Calculated properties

Q: What does HSE06 hybrid DFT give for a V_As defect in the vicinity of the interface between Al₂O₃ and the In-terminated (001) surface of InAs (2.0 Å into the InAs from interface 1, the upper cation-terminated (001) face of InAs against Al₂O₃, site bonded to 4 In) (remark: one site in one model; one charge is only metastable; includes a wider rearrangement of the stack; the defect moves or rebonds away from this site; this method missed its lab check)?
A: The transition level above valence band of InAs (-1/-2) is 1.87 eV, the transition level below conduction band of InAs (-1/-2) is -1.62 eV, the transition level above valence band of amorphous Al2O3 (-1/-2) is 4.21 eV and the transition level below conduction band of amorphous Al2O3 (-1/-2) is 1.22 eV.

Q: What does HISS give for In substituting for As near the interface between HfO₂ and In-terminated InAs(001) (5.0 Å into the InAs from interface 2, the lower cation-terminated (001) face of InAs against HfO2, at a site bonded to 4 In) (remark: one site in one model; the same calculation in HSE06 missed its lab check)?
A: The transition level above valence band of InAs (+1/0) is 0.27 eV and the transition level above valence band of InAs (0/-1) is 0.55 eV.